According to PET-OMAD-S (machine-learned potential), SnZn4Te5 (R-3m) has a lowest optical phonon at the zone centre (negative if imaginary) of 18.28 cm⁻¹.
According to OFR2, BaZrAs2 (barium zirconium arsenide) (P63/mmc, #194) (biaxial ε∥ = +1%, (10-10) plane) has a density of states within about 0.2 eV of the Fermi level of 0.181 states/eV per atom.
At the hybrid DFT (HSE06) level, GeSe2 (I-42d) (at 6 GPa) shows a change in volume of -19.37 %.
At the PET-OMat-S (machine-learned potential) level, Ti2Mo8AlNi (P-1) shows a volume of 15.4 Å³/atom.